CrMo2Ta in P4mm
functional: DFT-r2SCAN
sizes of spin moments (with spin-orbit coupling, Cr): 0.70 μB